{"compound": "SiO2-LAU at T = 385 K and p = 3 bar", "method": "PBE-D3(BJ)", "energy ΔE above the quartz-type phase [kJ/mol per T]": 11.5}
{"compound": "AlPO4 with the CAN topology at 351 K and 8 bar", "method": "PBE-D3(BJ)", "energy ΔE above the quartz-type phase [kJ/mol per T]": 10.4}